Computed values

hexagonal La3CuGeSe7 [No. 173], neutral Cu antisite on the Se site (Cu_Se) (site 1 of 3), 24-atom supercell, referenced to the pure elements; MACE-MPA-0 (machine-learned potential); E_f 2.6 eV
rhombohedral SnSi11 [No. 146], neutral Si vacancy (V_Si) (site 2 of 7), 24-atom supercell, Si-rich conditions; SevenNet-l3i5 (machine-learned potential); E_f 2.3 eV
cubic yttrium hexaboride (YB6) [No. 221], neutral Y vacancy (V_Y), 28-atom supercell, B-rich conditions; GGA-PBEsol; E_f 0.6 eV
beta-NaS [P63/mmc], neutral Na vacancy (site 1 of 2), under +1% of biaxial strain in the (0001) plane, 32-atom cell, Na-rich; GGA-PBEsol; E_f 2.5 eV